GeTe (Cmcm) / r²SCAN+D4 / magnetic moment per atom: 0.00 μ_B/atom
Cd1 O4 Sb2 (P4<sub>2</sub>/mbc) / r2SCAN / magnetic moment per atom: 0.00 μ_B/atom
Cu1 Pt2 Se4 (P2/m) / r²SCAN+rVV10 / magnetic moment per atom: 0.00 μ_B/atom
Na2 O2 (Immm) / HSE06 / magnetic moment per atom: 0.00 μ_B/atom
Cu3 Th2 (Cmcm) / r2SCAN / magnetic moment per atom: 0.00 μ_B/atom
Al9 Na1 Ni2 (P6/mmm) / r2SCAN / magnetic moment per atom: 0.00 μ_B/atom
O1 Sc4 Sn1 (C2/c) / r2SCAN / magnetic moment per atom: 0.00 μ_B/atom
Cu1 Ga2 Ta1 (P4/mmm) / r2SCAN / magnetic moment per atom: 0.00 μ_B/atom